We ran r²SCAN on ZrO$_2$:Al (Pca2₁, 6.25% cation-site substitution, 1.56% of O sites vacant for charge balance) ((111) film, 0% biaxial strain, one Zr$_{30}$Al$_2$O$_{63}$ SQS, lowest-barrier unconstrained switching path found, 32 f.u.) (remark: not checked against measurements) and found that its energy barrier to polarisation reversal, ΔE$_b$ is 21.3 meV per formula unit.
We ran r²SCAN on wurtzite AlN doped with 50% Y on the cation sites (0 GPa, one Al$_{24}$Y$_{24}$N$_{48}$ quasirandom supercell, spatially uniform +P to −P switching through P6_3/mmc) (remark: not checked against measurements) and found that its energy barrier to polarisation reversal, ΔE$_b$ is 150.8 meV per formula unit and its energy difference between the reversed and initial states at fixed dopant positions is 15.3 meV per formula unit.
We ran LDA on Hf$_{0.5}$Zr$_{0.5}$O$_2$:Y (Pca2₁, 6.25% cation-site substitution, 1.56% of O sites vacant for charge balance) ((001) film, +1% biaxial strain, Hf$_{15}$Zr$_{15}$Y$_2$O$_{63}$ SQS cell, homogeneous polarization switching via the tetragonal phase) (remark: not checked against measurements; the tetragonal structure is no minimum here, so the path may pass by others) and found that its energy barrier to polarisation reversal, ΔE$_b$ is 46.9 meV per formula unit, its energy difference between the reversed and initial states at fixed dopant positions is 14.1 meV per formula unit and its spontaneous polarization P$_s$ (half the switched charge along c) is 48.8 μC/cm².
When ZrO$_2$ (polar orthorhombic, No. 29) doped with In and Nb on 12.5% and 12.5% of the cation sites respectively (all stresses relaxed to zero, one SQS model Zr$_{24}$In$_4$Nb$_4$O$_{64}$, homogeneous (not domain-wall) switching with polar and spacer layers swapped) is calculated with r²SCAN (remark: not checked against measurements), the energy barrier to polarisation reversal, ΔE$_b$ is 32.9 meV per formula unit, the energy difference between the reversed and initial states at fixed dopant positions is 1.4 meV per formula unit and the spontaneous polarization P$_s$ (half the switched charge along c) is 49.7 μC/cm².